Computed values

short-circuited Ru(0001)/Pca2_1-Hf₀.₅Zr₀.₅O₂(111)/Ru(0001) heterostructure, 6 cation planes thick, ordered alloy, hcp Ru strained to fit the film, abrupt single-domain model, polarization counted from cubic fluorite, with V in place of all the outermost cations and 1/2 O added for each outermost cation at its top interface, polarized away from the top interface, at the interface that the polarization points away from / r²SCAN+rVV10 (remark: not checked against measurements; the film reconstructed here) / areal density of contacts from the film's O to the electrode's Ru 11.0 per nm² / shortest length of contacts from the film's O to the electrode's Ru 1.92 Å / mean length of contacts from the film's O to the electrode's Ru 2.01 Å / areal density of contacts from the film's V to the electrode's Ru 13.3 per nm² / shortest length of contacts from the film's V to the electrode's Ru 3.50 Å / mean length of contacts from the film's V to the electrode's Ru 3.53 Å
short-circuited Ru(0001)/Pca2_1-ZrO₂(111)/Ru(0001) heterostructure, 6 cation planes thick, hcp Ru strained to fit the film, abrupt single-domain model, polarization counted from cubic fluorite, with 1/2 O removed for each outermost cation at its top interface, polarized away from the top interface, at the interface that the polarization points toward / r²SCAN+rVV10 (remark: not checked against measurements) / areal density of contacts from the film's O to the electrode's Ru 6.6 per nm² / shortest length of contacts from the film's O to the electrode's Ru 2.03 Å / mean length of contacts from the film's O to the electrode's Ru 2.09 Å / areal density of contacts from the film's Zr to the electrode's Ru 30.6 per nm² / shortest length of contacts from the film's Zr to the electrode's Ru 2.96 Å / mean length of contacts from the film's Zr to the electrode's Ru 3.34 Å